Computed values

MgZn(CN2)2 (space group R-3m) by r2SCAN+rVV10 → density 3.32 g/cm³, energy above competing phases 16 meV/atom, cohesive energy 5.23 eV/atom
PtIn2I8 (space group C2/m) by r2SCAN+rVV10 → density 5.22 g/cm³, energy above competing phases 50 meV/atom, cohesive energy 2.54 eV/atom
ThRu2B2 (space group Fddd) by DFT (PBE) → density 10.12 g/cm³, energy above competing phases -28 meV/atom, cohesive energy 7.03 eV/atom, states at Fermi level 0.31 per eV per atom
TaNi4 (space group I4/m) by DFT (PBE) → density 11.39 g/cm³, energy above competing phases 38 meV/atom, cohesive energy 5.69 eV/atom, states at Fermi level 1.34 per eV per atom
NaCaSbO4 (space group P2_1) by r2SCAN meta-GGA → density 4.54 g/cm³, energy above competing phases 60 meV/atom, cohesive energy 4.63 eV/atom
Mg4Ir7As6 (space group Im-3m) by r2SCAN meta-GGA → density 11.76 g/cm³, energy above competing phases 6 meV/atom, cohesive energy 4.85 eV/atom, states at Fermi level 0.35 per eV per atom
ZnP2O6 (space group I-42m), spin-restricted by r2SCAN meta-GGA → density 2.21 g/cm³, cohesive energy 5.00 eV/atom; vs measured: ZnP2O6 (amorphous): density 2.88 g/cm³ (melt-quenched glass)
Ag6HgO8 (space group Fm-3m) by r2SCAN meta-GGA → density 6.62 g/cm³, energy above competing phases 42 meV/atom, cohesive energy 2.83 eV/atom, states at Fermi level 0.53 per eV per atom